- Li2BaSnSTeSe2 (Cm): HSE06 hybrid DFT volume 28.1 Å³/atom
- Al5N4As (R-3m): DFT-LDA volume 10.1 Å³/atom
- L12 TiIr3 (Pm-3m, cubic), at 2 GPa: WC density of states within about 0.2 eV of the Fermi level 0.688 states/eV per atom, mean Fermi velocity 4.835 10⁵ m/s
- orthorhombic PtLi (Pmmn, orthorhombic), on the lattice of PtPd: GGA-PBEsol transverse speed of sound in a polycrystal 1.686 km/s, elastic Debye temperature 228.0 K
- monoclinic Zr4Pt2NiPd (Pm, monoclinic): r2SCAN meta-GGA shortest distance from Pt to its first shell of neighbours 2.744 Å, longest distance from Pt to its first shell of neighbours 2.929 Å
- orthorhombic Ba2HfOS3 (Immm, orthorhombic), +0.5% biaxial strain in the (001) plane: HSE06 hybrid DFT computed smallest direct gap 2.639 eV, energy relative to the unstrained cell 0.651 meV/atom, mean in-plane stress, positive in tension 1.009 GPa
- tetragonal W3Ag2Ni (P4/mmm, tetragonal): r2SCAN+rVV10 formation energy 0.54 eV/atom
- orthorhombic Co2SbAsO6 (Cmcm, orthorhombic): PBE+U computed gap between filled and empty bands at the mesh's k-points, which can be wider than the band gap (0 if under 0.1 eV) 2.67 eV
- Nb7Co6 μ phase, at 16 GPa: GGA-PBEsol volume 13.0 Å³/atom
- trigonal Pb3MnBi2O9 (P-3m1, trigonal): CHGNet 0.3.0 (machine-learned potential) (remark: without LO-TO splitting) highest zone-center phonon 535 cm-1
- orthorhombic La3LuBiSb3 (Amm2, orthorhombic), -0.75% biaxial strain in the (001) plane: HSE06 hybrid DFT density of states within about 0.2 eV of the Fermi level 0.077 states/eV per atom
- rhombohedral CaPtAl4Ge2 (R-3m, rhombohedral): GGA-PBEsol formation energy -0.60 eV/atom
- tetragonal silver bismuth ditelluride (P4/mmm, tetragonal): DFT-LDA computed band gap 0.00 eV [experimental value: AgBiTe2 (rocksalt (B1), Fm-3m): band gap = 0.3 eV]
- Pt3Cu7 (Cm): GGA-PBEsol density of states within about 0.2 eV of the Fermi level 0.451 states/eV per atom
- Cu2HgGeTe4 (Ama2): HSE06 hybrid DFT (remark: doubtful: it includes the strain energy of another functional's geometry) formation energy -0.15 eV/atom
- trigonal KMoOsO6 (P312, trigonal): r2SCAN meta-GGA median energy of the optical transitions 4.520 eV
- Mn2S3 (R-3c), -0.5% biaxial strain in the (0001) plane: GGA-PBEsol density of states within about 0.2 eV of the Fermi level 0.544 states/eV per atom, largest spin moment on one atom 2.047 μB, energy relative to the unstrained cell 0.463 meV/atom, mean in-plane stress, positive in tension -0.879 GPa
- tetragonal InAlB2As4 (I-42m, tetragonal): HSE06 hybrid DFT computed smallest direct gap 1.090 eV, hole mass (harmonic mean over directions) 0.205 m_e
- tetragonal Pt4NiHg (P4/mmm, tetragonal), on the lattice of Pt4NiZn: MGGAC density of states within about 0.2 eV of the Fermi level 0.519 states/eV per atom, spin polarisation near the Fermi level -26.66 %, largest spin moment on one atom 0.999 μB
- orthorhombic chlorine azide (Cmc2_1, orthorhombic), at 2 GPa: HSE06+D3 computed smallest direct gap 3.696 eV
- Sr3CaO4 (Pm-3m): r2SCAN meta-GGA formation energy -3.04 eV/atom
- tetragonal CaLaSe2 (P4/mmm, tetragonal), -1.5% biaxial strain in the (001) plane: r2SCAN meta-GGA strain normal to the (001) plane 0.406 %
- monoclinic Y2Si2Se7 (C2/m, monoclinic): GGA-PBEsol bulk modulus 40 GPa
- trigonal Ag2ClI (P3m1, trigonal): r2SCAN meta-GGA volume 31.0 Å³/atom